Calculated properties

We ran r2SCAN on SrMg7Ag5 (Imm2, #44) and found that its ρλ along the worst axis is 14.8 ×10⁻¹⁶ Ω m². We ran r2SCAN on RhAl6Si2 (P-62m, #189) and found that its ρλ along the worst axis is 27.1 ×10⁻¹⁶ Ω m².